With BEEF-vdW, we obtain for Co2NiSi3 (C2/m) a heat of formation of -0.36 eV/atom.
With rVV10, we obtain for Sr2SBr2 (R-3m) a heat of formation of -2.37 eV/atom.
With rVV10, we obtain for ordered TiPtCuIn0.5Al0.5 (P-4m2) a heat of formation of -0.56 eV/atom.
Calculations on BaGeTeO6 (P-6c2) with GGA-PBEsol yield a heat of formation of -1.88 eV/atom.
Calculations on CaMg2Cd2 (I4/mmm) with DFT-LDA yield a heat of formation of -0.22 eV/atom.
Calculations on La6BiPSe4 (C2/m) with OFR2 (remark: doubtful: it includes the strain energy of another functional's geometry) yield a heat of formation of -1.92 eV/atom.
With r2SCAN+D3(BJ)-ATM+SOC, we obtain for LuIn2Ga2N5 (Imm2) (remark: doubtful: it includes the strain energy of another functional's geometry) a heat of formation of -0.61 eV/atom.
With HSE, we obtain for ordered Pt2Ge0.5Si0.5 (P4/mmm) a heat of formation of -0.71 eV/atom.
With N12, we obtain for PtSbTe (Pmn21) a heat of formation of -0.37 eV/atom.
Calculations on TiZrBi (I4/mmm) with r²SCAN yield a heat of formation of -0.23 eV/atom.
Calculations on LaAg2Al3 (P6/mmm) with r²SCAN yield a heat of formation of -0.42 eV/atom.
With r²SCAN, we obtain for Pt5ZnSe (P4/mmm) a heat of formation of -0.20 eV/atom.